First-principles data

- gas-phase dissociative electron attachment e⁻ + CuCp(NH3) → Cu(NH3)⁻ (as loosely held pieces) + Cp: CCSD(T)//ωB97X-D3(BJ) (remark: not checked against measurements) thermochemical threshold at 0 K 2.75 eV
- gas-phase dissociative ionization e⁻ + Co(acac)(CO) → Co(acac) + CO⁺ + 2 e⁻, acac: acetylacetonato: PBE0-D3(BJ)//ωB97X-D3(BJ) (remark: not checked against measurements) thermochemical threshold at 0 K 15.93 eV
- gas-phase dissociative ionization e⁻ + SbH(NEtMe)2 → Sb(NEtMe)2⁺ + H + 2 e⁻: ωB97M-V//ωB97X-D3(BJ) (remark: not checked against measurements) thermochemical threshold at 0 K 8.66 eV
- the gas-phase dissociative ionization e⁻ + PH2(SMe) → PH2 + SMe⁺ (rearranged) + 2 e⁻: PBE0-D3(BJ)//ωB97X-D3(BJ) (remark: not checked against measurements) thermochemical threshold at 0 K 10.70 eV
- gas-phase dissociative ionization e⁻ + Ti(NH2)(NMe2)2 → Ti(NH2)(NMe2) + NMe2⁺ (rearranged) + 2 e⁻: r2SCAN-D4//ωB97X-D3(BJ) (remark: not checked against measurements; a structure keeps a stray imaginary mode) thermochemical threshold at 0 K 9.43 eV
- gas-phase dissociative ionization e⁻ + Y(NMe2)2(OH) → Y(NMe2)(OH)⁺ + NMe2 + 2 e⁻: r2SCAN-D4//ωB97X-D3(BJ) (remark: not checked against measurements) thermochemical threshold at 0 K 8.54 eV
- gas-phase dissociative electron attachment e⁻ + ZrCl3(dmae) → ZrCl3 + dmae⁻, dmae: 2-dimethylaminoethoxo: PBE0-D3(BJ)//ωB97X-D3(BJ) (remark: not checked against measurements) thermochemical threshold at 0 K 3.76 eV
- gas-phase dissociative ionization e⁻ + P(SiMe3)Cl2 → P(SiMe3)Cl + Cl⁺ + 2 e⁻: B2GP-PLYP-D3(BJ)//ωB97X-D3(BJ) (remark: not checked against measurements) thermochemical threshold at 0 K 16.20 eV
- the gas-phase dissociative electron attachment e⁻ + Co(CO)(NO)(thf) → Co(CO)(NO)⁻ + THF, thf: tetrahydrofuran: r2SCAN-D4//ωB97X-D3(BJ) (remark: not checked against measurements) thermochemical threshold at 0 K -0.34 eV
- gas-phase dissociative electron attachment e⁻ + Cu(allyl)2 → Cu(allyl)⁻ + allyl: PBE0-D3(BJ)//ωB97X-D3(BJ) (remark: not checked against measurements) thermochemical threshold at 0 K 0.81 eV
- gas-phase dissociative electron attachment e⁻ + GeEt2Cl2 → GeEt2Cl + Cl⁻: CCSD(T)//ωB97X-D3(BJ) (remark: not checked against measurements) thermochemical threshold at 0 K 0.80 eV
- NCO⁺ + As(NCO)2 + 2e⁻ fragmentation channel of gas-phase As(NCO)3 under electron impact: CCSD(T)//ωB97X-D3(BJ) (remark: not checked against measurements) thermochemical threshold at 0 K 15.01 eV
- the gas-phase ion-pair formation e⁻ + CoH(cod) → Co(cod)⁺ + H⁻ + e⁻, cod: 1,5-cyclooctadiene: ωB97M-V//ωB97X-D3(BJ) (remark: not checked against measurements; a ground state's spin is unsure) thermochemical threshold at 0 K 7.17 eV
- O-atom-loss DEA pathway of gaseous WOCl4(py), e⁻ + WOCl4(py) → WCl4(py)⁻ + O, py: pyridine: ωB97M-V//ωB97X-D3(BJ) (remark: not checked against measurements) thermochemical threshold at 0 K 3.47 eV
- the gas-phase dissociative electron attachment e⁻ + Hf(OMe)4(py) → Hf(OMe)3(py)⁻ (rearranged) + OCH3, py: pyridine: ωB97M-V//ωB97X-D3(BJ) (remark: not checked against measurements) thermochemical threshold at 0 K 3.46 eV
- gas-phase dissociative ionization e⁻ + Ga(SMe)3 → Ga(SMe)2 + SMe⁺ (rearranged) + 2 e⁻: B2GP-PLYP-D3(BJ)//ωB97X-D3(BJ) (remark: not checked against measurements) thermochemical threshold at 0 K 11.26 eV